Within r2SCAN meta-GGA, Au3In3N2As2 (P4mm) is found to have a density of states within about 0.2 eV of the Fermi energy of 0.274 states/eV per atom.

Within DFT (PBE), Ti3HfCN3 (Amm2, #38) ((100) in-plane biaxial strain of +2.25%) is found to have a density of states within about 0.2 eV of the Fermi energy of 0.380 states/eV per atom, an E_strained − E_unstrained of 16.56 meV/atom and an average in-plane stress (tensile positive) of 11.21 GPa.

Within vdW-DF-cx, ZrNbCN (P4/mmm) is found to have a density of states within about 0.2 eV of the Fermi energy of 0.362 states/eV per atom and an average electron speed at the Fermi level of 7.798 10⁵ m/s.

ScLaCrGa6 (F-43m, #216) was studied in DFT (PBE), where its density of states within about 0.2 eV of the Fermi energy equals 0.479 states/eV per atom, its spin polarisation near the Fermi level equals 36.91 % and its maximum spin magnetic moment on a single atom equals 2.060 μB.

Ti2IrPdSi4 (Pm, #6) ([010] axis strained uniaxially by +1.5%) was studied in r2SCAN meta-GGA, where its density of states within about 0.2 eV of the Fermi energy equals 0.470 states/eV per atom, its E_strained − E_unstrained equals 1.091 meV/atom and its σ (uniaxial, tension positive) equals 1.718 GPa.

Within DFT-LDA, Tc2Al (I4/mmm, #139) is found to have a density of states within about 0.2 eV of the Fermi energy of 0.540 states/eV per atom and an average electron speed at the Fermi level of 4.380 10⁵ m/s.

Nb2VN3 (P-6m2, #187) (at 8 GPa) was studied in DFT-LDA, where its density of states within about 0.2 eV of the Fermi energy equals 0.153 states/eV per atom.

tungsten mononitride (P63/mmc, #194) ([1-100] axis strained uniaxially by +2.25%) was studied in DFT (PBE), where its density of states within about 0.2 eV of the Fermi energy equals 0.323 states/eV per atom, its E_strained − E_unstrained equals 8.126 meV/atom and its σ (uniaxial, tension positive) equals 11.62 GPa.

L12 PdCu3 was studied in DFT (PBEsol), where its density of states within about 0.2 eV of the Fermi energy equals 0.381 states/eV per atom.

Within DFT (PBE), Hf2Ti2NbN5 (R3m, #160) is found to have a density of states within about 0.2 eV of the Fermi energy of 0.370 states/eV per atom.

Within DFT (PBEsol), RbFePBr (Cc) (+3% uniaxial strain along [001], other dimensions held) (remark: doubtful) is found to have a density of states within about 0.2 eV of the Fermi energy of 0.665 states/eV per atom, an E_strained − E_unstrained of 6.516 meV/atom and a σ (uniaxial, tension positive) of 2.599 GPa.

Within LDA (VWN), B1 vanadium monocarbide is found to have a density of states within about 0.2 eV of the Fermi energy of 0.566 states/eV per atom and an average electron speed at the Fermi level of 4.675 10⁵ m/s.